First-principles data

When Ag2FeSnS4 (Fmm2) is calculated with BEEF-vdW, the maximum local spin moment is 3.232 μB.

We ran r²SCAN on LaInAl2N4 (I-4) and found that its elastic modulus C33 is 125.8 GPa, its elastic modulus C44 is 91.09 GPa, its ν (Hill average) is 0.344, its isotropic aggregate V_P is 6.077 km s⁻¹, its aggregate shear-wave velocity V_S is 2.964 km s⁻¹ and its elastic-constant Debye temperature T_D is 413.5 K.

We ran r²SCAN on CsZnAs (C2/m) (at 2 GPa) (remark: without LO-TO splitting) and found that its highest-frequency Γ mode without LO–TO splitting is 277 cm-1.

When Sn3Ge2Si (P3m1) is calculated with GFN1-xTB (tight binding), the lowest q = 0 optical phonon frequency ν_opt (minus sign if imaginary) is 27.86 cm-1.

When Ti2Ge (P63/mmc) is calculated with LDA, the calculated E_gap is 0.0 eV.

When LuScGe2O7 (C2) is calculated with r²SCAN, the static relative permittivity is 11.

We ran r2SCAN+rVV10+SOC on Mg2Hg5S7 (R3m) and found that its enthalpy of formation is -0.7 eV per atom.

We ran HISS on NbPt4 (I4/m) and found that its calculated E_gap is 0.0 eV.